C7H14INaO6 (C2221, #20)
functional: r2SCAN+rVV10
electrons per atom (filled shells, H 1s): 0.6
band centre from the valence band top (filled shells, H 1s): -5.47 eV
electrons per atom (filled shells, C 2p): 2.6
band centre from the valence band top (filled shells, C 2p): -5.50 eV
electrons per atom (filled shells, O 2p): 4.7
band centre from the valence band top (filled shells, O 2p): -3.86 eV

HfSb2Sc (R-3m, #166)
functional: DFT-r2SCAN
electrons per atom (filled shells, Sb 5p): 3.9
band centre from the Fermi level (filled shells, Sb 5p): -3.44 eV

Ba2I8Np (C2/m, #12)
functional: r2SCAN+U
electrons per atom (filled shells, Ba 5p): 6.0
band centre from the valence band top (filled shells, Ba 5p): -12.56 eV
electrons per atom (filled shells, Np 6d): 2.3
electrons per atom (filled shells, Np 5f): 3.9
band centre from the valence band top (filled shells, Np 5f): -1.49 eV
electrons per atom (filled shells, I 5p): 5.4

SrCmVO4 (Aem2, #39)
functional: r2SCAN+U
electrons per atom (filled shells, Cm 6d): 1.2
band centre from the valence band top (filled shells, Cm 6d): -4.49 eV
electrons per atom (filled shells, Cm 5f): 7.1
band centre from the valence band top (filled shells, Cm 5f): -2.75 eV
electrons per atom (filled shells, V 3d): 3.1
band centre from the valence band top (filled shells, V 3d): -2.82 eV

Ir5MoTi4 (P4/mmm, #123)
functional: DFT-r2SCAN
electrons per atom (filled shells, Ti 3d): 2.8
band centre from the Fermi level (filled shells, Ti 3d): -2.77 eV
electrons per atom (filled shells, Mo 4d): 5.2
band centre from the Fermi level (filled shells, Mo 4d): -3.00 eV
electrons per atom (filled shells, Ir 5d): 7.9
band centre from the Fermi level (filled shells, Ir 5d): -3.56 eV

Co(C2H8N2)(C2O4) (P-1)
functional: r2SCAN+rVV10
electrons per atom (filled shells, C 2p): 2.2
band centre from the valence band top (filled shells, C 2p): -6.38 eV
electrons per atom (filled shells, O 2p): 4.7
band centre from the valence band top (filled shells, O 2p): -5.00 eV

Mo2Br8Cl (C2/m)
functional: r2SCAN+U+rVV10
electrons per atom (filled shells, Mo 4d): 4.6
band centre from the valence band top (filled shells, Mo 4d): -3.42 eV
electrons per atom (filled shells, Br 4p): 5.2
band centre from the valence band top (filled shells, Br 4p): -2.14 eV
electrons per atom (filled shells, Cl 3p): 5.5
band centre from the valence band top (filled shells, Cl 3p): -2.69 eV

C2H5N3S2 (P21)
functional: r2SCAN+rVV10
electrons per atom (filled shells, S 3p): 4.4
band centre from the valence band top (filled shells, S 3p): -1.78 eV